DFT results

Within PBE, the (1 1 0) face of TiHfSi2 [P21/m, no. 11] (12.0 Å thick) is found to have an E_surf of 2.08 J/m2.

The (1 0 0) face of Zn4MgSeTe4 [Imm2, no. 44] (8.7 Å thick) was studied in PBEsol (remark: doubtful: it includes the strain energy of another functional's geometry), where its E_surf equals 0.38 J/m2.

Within PET-OMAD-S (machine-learned potential), the (11-20) face of Al2CTe [R3m, no. 160] (3.6 Å thick) is found to have an E_surf of 0.54 J/m2.

The (1 0 0) face of W2Ta [Fmmm, no. 69] (8.0 Å thick) was studied in PET-OMAD-S (machine-learned potential), where its E_surf equals 3.85 J/m2.

Within PBEsol, the (1 1 0) face of nickel dioxide [I4/m, no. 87] (20.0 Å thick) is found to have an E_surf of 0.78 J/m2.

The (0001) face of Cd3Sc [P63/mmc, no. 194] (7.2 Å thick) was studied in PBEsol, where its E_surf equals 0.96 J/m2.

Within PBE, the (0001) face of TaSi [P63/mmc, no. 194] (19.7 Å thick) (remark: doubtful: it includes the strain energy of another functional's geometry) is found to have an E_surf of 1.21 J/m2.

The (110) surface of CsCl-type LiPd [Pm-3m] (4.2 Å film) was studied in PBE, where its E_surf equals 0.98 J/m2.

Within LDA, the (10-10) face of hexagonal cadmium selenide (3.7 Å thick) is found to have an E_surf of 0.35 J/m2.

Within PET-OMat-S (machine-learned potential), the (1 0 0) face of CuCsCl2Br [Cmcm, no. 63] (10.8 Å thick) is found to have an E_surf of 0.11 J/m2.

Within LDA, the (100) surface of Ti2SiGe [Pmn21] (9.2 Å film) (remark: doubtful: it includes the strain energy of another functional's geometry) is found to have an E_surf of 2.03 J/m2.

The (0 0 1) face of C49-titanium disilicide (5.3 Å thick) was studied in r2SCAN (remark: doubtful: it includes the strain energy of another functional's geometry), where its E_surf equals 1.79 J/m2.